First-principles data

Calculations on La₂Rh₃IrAs₄ (P4̄m2) with r²SCAN yield a DOS(E_F) (with SOC) of 0.55 per eV per atom.

Calculations on MnPSe₃ (C2/m) with r2SCAN+rVV10 yield a m_dh* of 1.9 m0, an effective valence band density of states (300 K) of 6.6e+19 cm⁻³ and an E(VB) − E(VB−1) in the spin channel of the valence-band maximum of 0.16 eV.

Calculations on Ru2GaB2 (I4/mmm) with r²SCAN yield a D(E_F) of 0.38 per eV per atom.

With r²SCAN, we obtain for Na₃HfV₂Se₆ (C2/m) a magnitude of m_s(V) with SOC of 2.15 μ_B.

With r²SCAN, we obtain for MgAu₅Zn (P4/mmm) a bare intraband plasma frequency ħω_p of 7.67 eV, a lowest principal unscreened plasma frequency of 7.16 eV, a plasmonic quality factor −ε_1/ε_2 at 633 nm of 2.3, an α_s (opaque sample) of 19 %, a visible light transmittance of a 10 nm film of 41 % and an energy width ΔE of the hyperbolic window of 0.00 eV.

Calculations on Na₄EuGe₂Te₆ (C2) with HSE06 yield a calculated band gap of 1.55 eV.

Calculations on U₄Tc₇Si₆ (Im3̄m) with r²SCAN yield a magnitude of m_s(U) with SOC of 0.58 μ_B, a magnitude of m_s(Tc) with SOC of 0.13 μ_B and a net μ_spin (SOC) of 1.88 μB per formula unit.

Calculations on HfNiGa₂ (I4mm) with r²SCAN yield a Hf 5d partial density of states at the Fermi level per eV per Hf atom of 0.63, a Ni 3d partial density of states at the Fermi level per eV per Ni atom of 0.33, a Ga 4s partial density of states at the Fermi level per eV per Ga atom of 0.022 and a Ga 4p partial density of states at the Fermi level per eV per Ga atom of 0.13.

With r²SCAN, we obtain for MgGa₂Al₂ (I4/mmm) an imaginary part of the interband dielectric function at 3 eV of 27 and an imaginary part of the interband dielectric function at 5 eV of 3.6.

With HSE06, we obtain for BaPdIn2Ge (I4mm) a calculated band gap of 0.00 eV.

Calculations on La₆MgTe₈ (Fm3̄m) with r2SCAN+rVV10 yield an average partial charge on lanthanum by Bader partitioning of 1.58 e, an average partial charge on magnesium by Bader partitioning of 1.65 e and an average partial charge on tellurium by Bader partitioning of -1.39 e.

Calculations on Tl₂V₃Br₈ (C2/m) with r2SCAN+U+rVV10 yield a cell volume per atom of 30.6 A^3/atom.

With r2SCAN+rVV10 shifted to the HSE06 gap, we obtain for KLiPa2Se5 (I4/mcm) a calculated absorption onset relative to the band gap of 0.00 eV, an optical absorption edge at 10 μm⁻¹ (direct transitions only) of 0.81 eV, an α_dir(589 nm) of 5.4 per μm and an ideal solar conversion efficiency of a 0.5 micron thick PV cell without phonon-assisted absorption of 24.8 %.

Calculations on LaIrGaN (P4/nmm) with r²SCAN yield a La-site V_zz of -13.4 ×10²¹ V/m², an electric field gradient asymmetry η at the lanthanum nucleus of 0.00, an absolute value of eQV_zz/h at the lanthanum nucleus of 66.6 MHz, a position of the highest-frequency peak in the lanthanum NQR spectrum of 14.3 MHz, a Ga-site V_zz of -4.59 ×10²¹ V/m² and an electric field gradient asymmetry η at the gallium nucleus of 0.00.

Calculations on TaNb₂In (P4/mmm) with r²SCAN yield a bare plasma frequency ω_pl of 3.76 eV, a v_F,rms of 4.52 ×10⁵ m/s, a resistivity–mean free path product (ρλ) of 16.9 ×10⁻¹⁶ Ω m², a minimum plasma frequency of 2.76 eV, a largest principal plasma frequency of 4.17 eV and a figure of merit ρλ along the optimal transport axis of 14.3 ×10⁻¹⁶ Ω m².

Calculations on RuAuZn₂ (P4/mmm) with r²SCAN yield a bandgap calculated with spin–orbit coupling (SOC) of 0.00 eV.

With r²SCAN, we obtain for TiPd₉Al₂ (P4/mmm) a K_0 of 186 GPa.

With r2SCAN+U, we obtain for Gd₃MoO₇ (P2₁2₁2₁) a density ρ of 7.63 g cm⁻³.

With r²SCAN, we obtain for Nb14FePt (P4/mmm) a shear elastic modulus of 61.2 GPa, a Young's modulus (Y) of 165 GPa, a Poisson's ratio ν of 0.35, a density ρ of 9.28 g cm⁻³, an incompressibility K of 182 GPa and a Ranganathan–Ostoja-Starzewski anisotropy index of 0.21.

With r2SCAN+rVV10, we obtain for CdSb₂Se₄ (C2/m) an energy above the convex hull of 25 meV per atom, a crystal binding energy relative to isolated atoms of 2.92 eV atom⁻¹, a density ρ of 5.61 g cm⁻³ and an E_form (SOC) of -0.382 eV atom⁻¹.

Calculations on Ba2Ir2Al3 (C2/m) with r²SCAN yield an elastic constant C11 of 103 GPa, an elastic constant C12 of 45.0 GPa, an elastic constant C13 of 38.0 GPa, an elastic constant C22 of 133 GPa, an elastic constant C23 of 71.7 GPa and an elastic constant C33 of 140 GPa.

With r2SCAN+rVV10, we obtain for Rb2CuTe2 (C2/m) a perceptual lightness L* of 33, a CIE a* of 3, a b* coordinate in CIELAB colour space of -17 and a CIE 1976 a,b chroma of 17.

Calculations on Ca₃NbO₆ (P2₁/c) with r²SCAN yield a Nb-site V_zz of 4.67 ×10²¹ V/m², an electric field gradient asymmetry η at the niobium nucleus of 0.85, an absolute value of eQV_zz/h at the niobium nucleus of 36.1 MHz and a position of the highest-frequency peak in the niobium NQR spectrum of 5.65 MHz.

Calculations on Tl₃Bi₂SbSe₆ (C2/m) with r2SCAN+rVV10 yield an energy above the convex hull of 2 meV per atom, a crystal binding energy relative to isolated atoms of 3.06 eV atom⁻¹, a density ρ of 7.75 g cm⁻³ and an E_form (SOC) of -0.386 eV atom⁻¹.

Calculations on K2BiInO4 (P2/m) with r²SCAN yield an electron effective mass along [010] of 0.42 m0, an electron mass 2° off the a-axis of 0.45 m0 and an electron effective mass along a direction 2° from the reciprocal axis c* of 1.6 m0.

With r²SCAN, we obtain for Ti₆MnGe₂ (P6̄2m) a Ti 3d partial density of states at the Fermi level per eV per Ti atom of 0.94, a Mn 3d partial density of states at the Fermi level per eV per Mn atom of 0.48, a Ge 4s partial density of states at the Fermi level per eV per Ge atom of 0.007 and a Ge 4p partial density of states at the Fermi level per eV per Ge atom of 0.14.

Calculations on In₂AlMoO₆ (R3) with r2SCAN+U shifted to the HSE06 gap yield a calculated absorption onset relative to the band gap of 1.23 eV, an optical absorption edge at 10 μm⁻¹ (direct transitions only) of 4.10 eV, an α_dir(589 nm) of 0.20 per μm and an ideal solar conversion efficiency of a 0.5 micron thick PV cell without phonon-assisted absorption of 7.6 %.

Calculations on SrLa₂Mg₃ (P4/mmm) with r²SCAN (remark: metallic, and in good metals electrons carry most of the heat) yield an electronic contribution to the thermal conductivity at 300 K (Wiedemann–Franz law) of 10 W/(m K), a bulk modulus divided by modulus of rigidity of 1.62, a speed of sound (longitudinal) of 3.79 km/s, a shear sound velocity of 2.21 km/s, an average elastic wave velocity v_m of 2.45 km/s, a Debye temperature θ_D of 227 K and a minimum lattice thermal conductivity of 0.44 W/(m K).

Calculations on LaMgFeSnO₆ (Pc) with r2SCAN+U yield an elastic constant C44 of 76.0 GPa, an elastic constant C55 of 84.5 GPa, an elastic constant C66 of 72.6 GPa, an elastic constant C15 of 1.6 GPa, an elastic constant C25 of 2.6 GPa and an elastic constant C35 of -6.7 GPa.

With r²SCAN, we obtain for BaCa6Mg2 (P4/mmm) an absolute value of eQV_zz/h at the magnesium nucleus of 3.36 MHz and a position of the highest-frequency peak in the magnesium NQR spectrum of 1.01 MHz.

With r²SCAN, we obtain for SmNiGa2 (Cmmm) a reflectivity (450 nm) of 38 %, a reflectivity (550 nm) of 45 %, a reflectivity (633 nm) of 51 % and a reflectivity (650 nm) of 53 %.

Calculations on LiTaH4 (P4/mmm) with r²SCAN yield a DOS(E_F) (with SOC) of 0.05 per eV per atom and a cohesive energy E_c including the spin-orbit interaction of 3.35 eV atom⁻¹.